formula  method  remark  result
WS2 doped to 10^18.15 cm⁻³ with niobium and grown at 575 °C with the anion chemical potential a fraction 0.7 of the way from the anion-poor to the anion-rich limit  HSE06 with charged-cell correction  -  E_A − E_V 0.177 eV
CuGaO2, doped with 10^20.7 cm⁻³ Li, grown at 1100 °C with anion share 1 and copper share 1  Ours   (r2SCAN)  -  E_A − E_V 0.452 eV; thermodynamic supersaturation 0.544 eV
Cu2O doped to 10^16.6 cm⁻³ with lithium and grown at 750 °C with the anion chemical potential a fraction 0.8 of the way from the anion-poor to the anion-rich limit  VASP (PBEsol)  -  E_A − E_V 0.145 eV
GaSb, doped with 10^19.65 cm⁻³ Be, grown at 600 °C with anion share 0.54  HSE (33% exact exchange) with PBEsol spin-orbit shift  -  E_A − E_V 0.0107 eV
lithium-doped ZnSe containing 15 mol% ZnTe, with a dopant concentration of 10^18.2 cm⁻³, grown at 1000 °C and anion share 1  VASP (PBEsol with hybrid band edges)  -  E_A − E_V 0.0764 eV
ZnTe with 10% CdTe, doped with 10^20.7 cm⁻³ Li, grown at 1000 °C with anion share 1  Ours   (r2SCAN)  -  E_A − E_V 0.0452 eV
SnS doped to 10^19.05 cm⁻³ with sodium and grown at 350 °C with the anion chemical potential a fraction 1 of the way from the anion-poor to the anion-rich limit  HSE (33% exact exchange)  -  E_A − E_V 0.00140 eV
aluminum-doped GeO2 with a dopant concentration of 10^15.1 cm⁻³, annealed at 1100 °C after growth at 1100 °C, an anion share of 0.9 and a hydrogen partial pressure of 10^−0.5 bar  VASP (PBEsol with hybrid band edges)  hydrogen from H2 or its compound with the anion, whichever gives it the lower chemical potential  E_A − E_V 0.313 eV
GaN doped to 10^16.65 cm⁻³ with magnesium and grown at 1050 °C with the anion chemical potential a fraction 1 of the way from the anion-poor to the anion-rich limit  VASP (PBEsol)  -  E_A − E_V 0.218 eV
magnesium-doped CuScO2 with a dopant concentration of 10^16.6 cm⁻³, annealed at 700 °C after growth at 880 °C, an anion share of 1, a copper share of 1 and a hydrogen partial pressure of 10^−1 bar  Ours   (r2SCAN)  hydrogen from H2 or its compound with the anion, whichever gives it the lower chemical potential  E_A − E_V 0.256 eV
WSe2 doped to 10^19.8 cm⁻³ with niobium and grown at 600 °C with the anion chemical potential a fraction 0.1 of the way from the anion-poor to the anion-rich limit  HSE06 with PBEsol spin-orbit shift  -  E_A − E_V 0.139 eV
zinc-doped GaSb with a dopant concentration of 10^19.56 cm⁻³, annealed at 400 °C after growth at 550 °C, an anion share of 0.75 and a hydrogen partial pressure of 10^−1 bar  HSE (33% exact exchange) with Kumagai-Oba correction  -  E_A − E_V 0.0106 eV